DFT (r2SCAN) gives a dilute Cu solute in L12 titanium trialuminide (Pm-3m) (remark: it replaces Al) an enthalpy of dissolution per solute atom at saturation of -0.22 eV and a volume change of -4.7 Å³ per solute atom.

DFT (r2SCAN) gives a dilute Sb solute in Ti5Si (R32) (remark: it replaces Si) an enthalpy of dissolution per solute atom at saturation of 0.11 eV and a volume change of 9.4 Å³ per solute atom.

DFT (r2SCAN) predicts that a dilute Mg solute in Ba2Mn3Sb2O2 (I4/mmm) (remark: it replaces Mn) has an enthalpy of dissolution per solute atom at saturation of 0.68 eV and a volume change of 0.2 Å³ per solute atom.

DFT (r2SCAN) predicts that a dilute As solute in Ge3 Si1 Ti2 (Pmma) (remark: it replaces Si) has an enthalpy of dissolution per solute atom at saturation of 0.84 eV and a volume change of 4.5 Å³ per solute atom.

DFT (r2SCAN) predicts that a dilute Cu solute in orthorhombic ruthenium diboride (remark: it replaces Ru) has an enthalpy of dissolution per solute atom at saturation of 1.85 eV and a volume change of -1.5 Å³ per solute atom.

DFT (r2SCAN) gives dilute Ca(W) in zeta-Fe2N-type tungsten semicarbide an enthalpy of dissolution per solute atom at saturation of 1.34 eV and a volume change of 6.3 Å³ per solute atom.

DFT (r2SCAN) gives a dilute P solute in ZrSi2 (Cmcm) (remark: it replaces Si) an enthalpy of dissolution per solute atom at saturation of 1.02 eV and a volume change of -1.3 Å³ per solute atom.

DFT (r2SCAN) gives a dilute Sn solute in Ru3 Ta1 (P-6m2) (remark: it replaces Ta) an enthalpy of dissolution per solute atom at saturation of -0.46 eV and a volume change of 2.0 Å³ per solute atom.

DFT (r2SCAN) gives a dilute Cu solute in MnCoP (Pnma) (remark: it replaces Co) an enthalpy of dissolution per solute atom at saturation of 0.45 eV and a volume change of 3.7 Å³ per solute atom.

DFT (r2SCAN) gives a dilute Si solute in delta-vanadium mononitride (remark: it replaces V) an enthalpy of dissolution per solute atom at saturation of 1.35 eV and a volume change of -2.0 Å³ per solute atom.

r2SCAN+rVV10 predicts that a dilute Mn solute in As1 In4 Sb3 (P-43m) (remark: it replaces In) has an enthalpy of dissolution per solute atom at saturation of 0.90 eV, a volume change of -11.5 Å³ per solute atom and an impurity magnetic moment of 4.1 μ_B.

DFT (r2SCAN) gives a dilute Cu solute in GdRu2SiC (Cmcm) (remark: it replaces Ru) an enthalpy of dissolution per solute atom at saturation of 0.38 eV and a volume change of -1.5 Å³ per solute atom.

DFT (r2SCAN) gives a dilute In solute in Co3 W1 (P-6m2) (remark: it replaces Co; Another defect let the crystal relax to a form that is 4 meV per atom lower, so the crystal may be unstable, though in a metal so small a gain may come from the sampling of k-points) an enthalpy of dissolution per solute atom at saturation of 0.03 eV and a volume change of 10.2 Å³ per solute atom.

DFT (r2SCAN) gives a dilute Cu solute in δ-TaN (Fm-3m) (remark: it replaces Ta) an enthalpy of dissolution per solute atom at saturation of 0.52 eV and a volume change of -1.8 Å³ per solute atom.

DFT (r2SCAN) gives a dilute B solute on N's site in ZrTi7N8 (Fm-3m) an enthalpy of dissolution per solute atom at saturation of 0.61 eV and a volume change of 3.1 Å³ per solute atom.

DFT (r2SCAN) gives dilute Y(V) in B2 V3 (P4/mbm) an enthalpy of dissolution per solute atom at saturation of 4.58 eV and a volume change of 12.0 Å³ per solute atom.